Calculated properties

We ran LAK on r2SCAN geometries on an In atom (neighbours O at 2.06, 2.12, 2.18 and 2.27 Å; nearest metal Zn at 2.75 Å; 2.03 Å from the defect) with the most spin in its sphere at an O vacancy holding one H (charge 0; as H on metal; the missing O was bonded to 2 In and 2 Zn; nearest metals Zn at 1.9 Å, In at 2.0 Å, In at 2.0 Å, Zn at 2.3 Å and Zn at 3.1 Å) in amorphous InGaZnO_x (In/Ga/Zn molar ratio 5/1/6) (remark: not checked against measurements; a learned potential made the glass; it may ionize in a larger cell; the isotropic part lacks core polarization; this form is never the stable one in HSE06) and found that its A_iso(¹¹⁵In) is 2450 MHz, its A_min(¹¹⁵In) (hyperfine principal value of smallest magnitude) is 2372 MHz, its second-strongest principal hyperfine coupling to the indium-115 nucleus is 2378 MHz and its largest-magnitude principal value of the ¹¹⁵In hyperfine tensor is 2599 MHz.